DFT results

NaLi2CuTiSe4 in P-42m, -2% biaxial strain in the (001) plane | PET-MAD-S 1.6 (machine-learned potential) | strain energy: 3.337 meV atom⁻¹ | ⟨σ∥⟩ (tension positive): -1.105 GPa
orthorhombic Ga2PAs in No. 31, +1.6% [010] uniaxial strain | GFN1-xTB (tight binding) | strain energy: 1.555 meV atom⁻¹ | stress along the uniaxial loading direction (positive for tension): 1.351 GPa
hexagonal Ge3Si in No. 186, (0001) in-plane biaxial strain of -1.6% | MACE-MPA-0 (machine-learned potential) | strain energy: 6.399 meV atom⁻¹ | ⟨σ∥⟩ (tension positive): -2.922 GPa
monoclinic Zn2GeSiN4 in No. 7, (001) in-plane biaxial strain of +0.75% | SevenNet-0 (machine-learned potential) | strain energy: 1.242 meV atom⁻¹ | ⟨σ∥⟩ (tension positive): 2.370 GPa
rhombohedral Ti5C2N3 in No. 166, (0001) in-plane biaxial strain of -2% | MACE-MPA-0 (machine-learned potential) | strain energy: 13.50 meV atom⁻¹ | ⟨σ∥⟩ (tension positive): -11.26 GPa
anatase titanium(IV) oxide in No. 141, (001) in-plane biaxial strain of +1% | Buckingham (force field) | strain energy: 3.009 meV atom⁻¹ | ⟨σ∥⟩ (tension positive): 4.160 GPa
Fe3Co2O5 in R-3m, -1% uniaxial strain along [0001] | PET-OMat-S (machine-learned potential) (remark: doubtful: it relaxed to a cell whose proportions differ from the given one's by over 8%) | strain energy: 0.436 meV atom⁻¹ | stress along the uniaxial loading direction (positive for tension): -1.421 GPa
rhombohedral MoW4 in No. 166, under biaxial strain of +2% in the (0001) plane, other dimensions fixed | PET-OMAD-S (machine-learned potential) | strain energy: 24.29 meV atom⁻¹ | ⟨σ∥⟩ (tension positive): 11.92 GPa
TiSnSe4 in P3m1, +1% biaxial strain in the (0001) plane | PBE+D3(BJ) | strain energy: 1.242 meV atom⁻¹ | ⟨σ∥⟩ (tension positive): 0.912 GPa
cubic diamond (carbon), (001) in-plane biaxial strain of -1.5% | LCBOP (force field) | strain energy: 9.392 meV atom⁻¹ | ⟨σ∥⟩ (tension positive): -17.93 GPa
hexagonal MoVN2 in No. 187, (0001) in-plane biaxial strain of -1% | PET-OMAD-S (machine-learned potential) | strain energy: 3.682 meV atom⁻¹ | ⟨σ∥⟩ (tension positive): -6.651 GPa
monoclinic ScNa3Cl6 in No. 14, under biaxial strain of -2.4% in the (001) plane, other dimensions fixed | DFT-PBE | strain energy: 5.157 meV atom⁻¹ | ⟨σ∥⟩ (tension positive): -1.491 GPa
orthorhombic tungsten tetraboride in No. 71, (001) in-plane biaxial strain of +0.75% | MACE-MPA-0 (machine-learned potential) | strain energy: 1.207 meV atom⁻¹ | ⟨σ∥⟩ (tension positive): 2.986 GPa
monoclinic zinc metasilicate in No. 12, -1.5% [010] uniaxial strain | rigid-ion Morse (force field) (remark: doubtful: it relaxed to a cell whose proportions differ from the given one's by over 8%) | strain energy: 1.412 meV atom⁻¹ | stress along the uniaxial loading direction (positive for tension): -2.882 GPa
monoclinic Ni2CoIrSi4 in No. 6, under biaxial strain of +3% in the (001) plane, other dimensions fixed | GFN1-xTB (tight binding) (remark: doubtful: it relaxed to a cell whose proportions differ from the given one's by over 8%) | strain energy: 21.57 meV atom⁻¹ | ⟨σ∥⟩ (tension positive): 7.573 GPa
tetragonal TiSnBa2O6 in No. 99, shear strain of +4.5% between the [001] and [100] directions | SevenNet-0 (machine-learned potential) | strain energy: 7.865 meV atom⁻¹ | τ: 3.997 GPa
tetragonal YGe2NbO8 in No. 82, uniaxial strain ∥ [100]: +2%, transverse dimensions constant | DFT-PBEsol | strain energy: 4.427 meV atom⁻¹ | stress along the uniaxial loading direction (positive for tension): 7.206 GPa
rhombohedral Al2PAs in No. 160, -3% [0001] uniaxial strain | PET-OMAD-S (machine-learned potential) | strain energy: 7.451 meV atom⁻¹ | stress along the uniaxial loading direction (positive for tension): -3.667 GPa
monoclinic hafnium(IV) oxide, (100) in-plane biaxial strain of -1.5% | DFT-PBE | strain energy: 7.144 meV atom⁻¹ | ⟨σ∥⟩ (tension positive): -6.321 GPa
monoclinic Ge9SnSi2 in No. 8, +1.5% [010] uniaxial strain | DFT-PBEsol | strain energy: 1.918 meV atom⁻¹ | stress along the uniaxial loading direction (positive for tension): 1.784 GPa
tetragonal barium ferroniobate in No. 123, (001) in-plane biaxial strain of -2% | PET-OMat-S (machine-learned potential) | strain energy: 10.57 meV atom⁻¹ | ⟨σ∥⟩ (tension positive): -6.303 GPa
GeSiO4 in P-421m, +1.2% biaxial strain in the (001) plane | PET-OMat-S (machine-learned potential) | strain energy: 2.696 meV atom⁻¹ | ⟨σ∥⟩ (tension positive): 3.947 GPa
monoclinic MoW2Ta in No. 10, -2% [010] uniaxial strain | EAM (force field) | strain energy: 6.746 meV atom⁻¹ | stress along the uniaxial loading direction (positive for tension): -6.582 GPa
B2 RuAl in Pm-3m, +1.6% uniaxial strain along [001] | PET-MAD-S 1.6 (machine-learned potential) | strain energy: 2.308 meV atom⁻¹ | stress along the uniaxial loading direction (positive for tension): 3.410 GPa